DFT results

Crystal, Space group, Method, Theoretical smallest direct gap [eV]
Rb2CuInBr6, Fm-3m, DFT-HSE06, 0.47